Simulation summary

compound	case	method	remark	XPS chemical shift of Hf 4f7/2 from the substrate component [eV]
clean monoclinic HfO$_{2}$(001) slab	surface Hf atom (bonded to 4 O, and to 2 F of the adsorbate; 0.8 Å below the adsorbate-free surface's top heavy atom) beside intact adsorbed SiF4, surface coverage 0.95 nm⁻²	HSE06 ΔSCF on r²SCAN+rVV10 geometries	its lab check passed, but had no case like this; the surface is metastable, as it has a lower form; at best metastable, as a reacted form is lower; a bond of the surface opens; less sure for a transition metal in a compound	0.45